Simulation summary

Crystal, System, Functional, Deformation energy of the sheet [eV]
"single Na atom on free-standing ML h-BN with an B-rich 5-7 tilt grain boundary (B-B bonds, misorientation 21.8°)", at the saddle point for penetration through the sheet, r²SCAN+rVV10, 7.64